In3GaAl2As6 (space group P3m1) / SCAN0 / calculated E_gap: 1.64 eV
Rb5BrI4 (space group I4/mmm) / HSE06 / calculated E_gap: 4.80 eV